Formula; System; Functional; Remark; Stable charge across the gap of amorphous InGa3Zn2O8 [e]
Sc substituting for Al near the a-Al₂O₃/a-InGa₃Zn₂O₈ interface; 0.1 Å into the amorphous InGa3Zn2O8 from interface 1, at a site bonded to 5 O; r²SCAN; "one site in one model; shallow levels aren't counted"; 0.00